Simulation summary

Calculations on Au on Ta's site at the 1/2⟨111⟩ screw dislocation in Ta (Im-3m) (Burgers vector 1/2⟨111⟩, line along ⟨111⟩, one defect per 8.5 Å of line) with DFT (PBEsol) yield an Au nearest-neighbour distance at the dislocation core of 2.76 Å, a Löwdin charge on Au at the dislocation core of 0.70 e, a core-centre distance of the minimum-energy site of 3.0 Å and an excess Voronoi volume of the lowest-energy site, evaluated in the undecorated dislocation core of 0.6 %.